Simulation summary

| compound | system | method | remark | result |
|---|---|---|---|---|
| methyl-terminated amorphous SiO2 with residual OH (2.8 Si-CH3 and 1.4 OH per nm²), a model of SiOCH | reaction O-H* + SiMe2(nOct)(NMe2) → O-SiMe2(nOct)* + HNMe2 (SiMe2(nOct)(NMe2) = (dimethylamino)dimethyl(octyl)silane), 10 Pa gas pressure, 2.90 nm² cell | transition-state theory on rev-vdW-DF2//r²SCAN+rVV10 | this method missed its lab check on sticking probabilities; one patch of a glass that a learned potential made; the slab may have a lower form | Arrhenius activation energy at 250 °C, relative to the adsorbed state 0.69 eV; log k (base 10, k in s⁻¹) for the surface reaction from the adsorbed state at 250 °C 5.1; decadic logarithm of the reverse reaction rate constant, k in s⁻¹, at 250 °C -0.6; log10 of the reaction probability per surface collision at 250 °C -7.1 |
| amorphous InGaZnO4 quenched at 270 K/ps | In atom (bonded to 5 O and 1 H; to 5 O without the defect; 2.24 Å from the defect) at interstitial H (charge -1; as H on metal; nearest metals Ga at 1.6 Å, Ga at 2.2 Å, In at 2.2 Å, Ga at 2.8 Å and Zn at 3.0 Å) | HSE06 on r²SCAN geometries | such values missed their lab check, which had only other elements; a learned potential made the glass; usually not the lowest form at this charge | C_Q (e²qQ/h) of ¹¹⁵In -246 MHz |
| Hf(NEt2)4 adsorbed on bare Ru(0001) | coverage 0.63 per nm², intact | r²SCAN+rVV10 | - | shortest Hf_ads–Ru_surf bond distance 2.84 Å; shortest N_ads–Ru_surf bond distance 2.26 Å; shortest H_ads–Ru_surf bond distance 1.99 Å; largest Δr(Hf–N) upon adsorption 0.142 Å; largest Δr(C–N) upon adsorption 0.050 Å; largest Δr(C–H) upon adsorption 0.036 Å |
| BF3 adsorbed on Si(111), with one H on each top Si atom | coverage 0.87 per nm², intact | RPBE-D3//r²SCAN+rVV10 | not checked against measurements | energy of adsorption, negative when adsorption is favorable -0.12 eV |
| bare Co(0001) vs. methylated a-SiO2 as a SiOCH model (2.8 nm⁻² Si-CH3, 1.4 nm⁻² OH) | initial uptake of bis(ethylcyclopentadienyl)ruthenium after the inhibitor bis(dimethylamino)dimethylsilane (100 Pa; a full layer wherever it stays), 10 Pa precursor partial pressure | transition-state theory on rev-vdW-DF2//r²SCAN+rVV10 (no better than guessing on published processes) | this method missed its lab check on sticking probabilities; first steps on ideal surfaces, not a film's selectivity; one patch of a glass that a learned potential made; the slab may have a lower form; this approach missed its lab check on selectivity; uptake on Co(0001) may be too high; uptake on SiOCH may be too high | log10[uptake rate on Co(0001) / uptake rate on SiOCH] at 150 °C 28.1; log10[uptake rate on Co(0001) / uptake rate on SiOCH] at 250 °C 21.5; log10[uptake rate on Co(0001) / uptake rate on SiOCH] at 350 °C 17.3 |
| gas-phase dissociative electron attachment e⁻ + Si(iPr)Cl3 → SiCl3⁻ + iPr | - | CCSD(T)//ωB97X-D3(BJ) | not checked against measurements | thermochemical onset at 0 K 0.89 eV |
| O transfer from adsorbed O3 to the surface, leaving adsorbed O2, on Ir(111) already bearing 1.2 MeCp ligands per square nanometer | 1.61 nm² surface supercell | RPBE//rev-vdW-DF2 | not checked against measurements; an adsorbed state may be short-lived; it may split as it lands | reaction energy at infinite separation of the adsorbed species -1.97 eV |
| CH3CH* + O* -> CH3C* + OH* on Mo (110) | - | optB88-vdW//rev-vdW-DF2 | the same calculation in rev-vdW-DF2 missed its lab check | activation energy relative to the separately adsorbed reactants 1.16 eV |